Calculated properties

Crystal  Space group  Case  Theory  Remark  Result  measured
tetragonal AlKTe₂  I4/mcm, #140  -  PBEsol0  -  theoretical bandgap 3.0 eV  -
In  I4/mmm  (001) surface, 18.3 Å film  CHGNet 0.3.0 (machine-learned potential)  -  E_surf 0.1 J/m^2  In (I4/mmm): mean surface energy 0.63 J/m² (generally measured just below melting point)
rhombohedral Al₂BiP  R3̄m, #166  at a (0001) biaxial strain of -1.2%  DFT (PBEsol)  -  a 3.646 Å; lattice constant c 21.12 Å  -
YScNb2O8  P2  neutral Nb interstitial, 24-atom cell  SCAN  -  net spin magnetisation per cell 1 Bohr magnetons; max. atomic spin moment ms 0.425 Bohr magnetons  -
trigonal BaO₉Sr₂Ti₃  P3̄m1, #164  neutral V_Ti (site 1 of 2), cell size N_atoms = 30  DFT (PBEsol)  -  net spin magnetisation per cell 4 Bohr magnetons; max. atomic spin moment ms 0.522 Bohr magnetons  -
monoclinic ordered SnS₁.₅Se₀.₅  Pm, #6  2D sheet, 1L  PET-OMAD-S+D3(BJ) (machine-learned potential)  -  formation enthalpy -0.4 eV atom⁻¹  -
trigonal copper(I) iodide  P3m1, #156  2D sheet, 1L  PBE+D3(BJ)  -  E_vac − E_VBM 4.7 eV  CuI (F-43m): ionisation energy 6 eV (photoemission threshold)
tetragonal CoFe₂Ni(110) slab  P4/mmm, #123  thickness t = 6.8 Å  MACE-MPA-0 (machine-learned potential)  -  E_surf 2.4 J/m^2  -
orthorhombic BiMg₂O₁₂Sb₃  Cmm2, #35  -  hybrid DFT (HSE06)  -  theoretical widest gap in the density of states around EF 2.155 eV; theoretical occupied-unoccupied gap 2.155 eV  -
trigonal Ge₇Si₅  P3m1, #156  neutral V_Ge (site 5 of 7), 48-atom cell, Si-rich growth conditions  DFT (PBEsol)  doubtful  formation energy E_f 2.1 eV  -
monoclinic CN₄Si₂(010) slab  P2₁/m, #11  thickness t = 5.5 Å  DFT (r2SCAN)  -  E_vac − E_VBM 6.2 eV  -
rhombohedral IrPd(112̄0) slab  R3̄m, #166  thickness t = 8.2 Å  DFT (PBE)  -  electronic DOS in a window of about ±0.2 eV centered on the Fermi energy 1.472 states/eV per atom  -
monoclinic Hf₂SSe₂Te  Pm, #6  2D sheet, 3 monolayers  DFT-LDA  doubtful  electronic DOS in a window of about ±0.2 eV centered on the Fermi energy 0.117 states/eV per atom  -
trigonal ordered WSe₁.₇₅Te₀.₂₅  P3m1, #156  I_Se (site 2 of 7), substituted fraction x = 1/28  DFT (r2SCAN)  doubtful: it includes the strain energy of another functional's geometry  substitutional energy 2.2 eV  -
rhombohedral BiI₆Sb  R3, #146  2D sheet, 1L  r2SCAN+D3(BJ)  -  E_vac − E_VBM 6.4 eV  -
monoclinic H₄N₂SeZn  P2₁, #4  Cu_Zn, substituted fraction x = 1/4  WC  doubtful: it includes the strain energy of another functional's geometry  substitutional energy 1.8 eV  -
ZnS  Cm  Al substituting for Zn (site 2 of 5), 1 in 15  vdW-DF-cx  doubtful: it includes the strain energy of another functional's geometry  substitutional energy 1.2 eV  -
rhombohedral GaInS₃  R3c, #161  -  PET-OMat-S (machine-learned potential)  -  lowest zone-center optical phonon frequency (negative if imaginary) 57.03 cm^-1  -
monoclinic Al₄O₈Si(001) slab  C2/m, #12  thickness t = 22.3 Å  DFT (PBE)  -  E_vac − E_CBM 3.9 eV  -
molybdenum disilicide  -  (100)-oriented film, thickness: approx. 8 Å  DFT (PBEsol)  -  a 3.192 Å; b lattice parameter 7.824 Å; average nearest-neighbour interatomic distance 2.545 Å; thickness d from the bottommost to the topmost atom 6.247 Å  -
cubic molybdenum dioxide  Fd3̄m, #227  -  BLYP  -  formation enthalpy -1.7 eV atom⁻¹  MoO2 (P21/c): formation enthalpy -2.035 eV/atom (298 K)
trigonal N₃NbTi₂  P3̄m1, #164  -  DFT (PBE)  -  a 3.033 Å; lattice constant c 7.530 Å  -
beta-tin nitride(0001) slab  -  thickness t = 3.5 Å  DFT-LDA  doubtful: it includes the strain energy of another functional's geometry  E_surf 1.0 J/m^2  -
monoclinic LuO₇Si₂Y  C2, #5  -  DFT (r2SCAN)  -  mean atomic volume 13 Å³/atom  -